Simulation summary

r2SCAN+rVV10 predicts that Rb2CuInBr6 (rubidium copper indium bromide) in I4/m has a D_calc of 4.64 g/cm³, an energy above the convex hull of competing phases of 24 meV per atom and an E_coh of 3.02 eV atom⁻¹.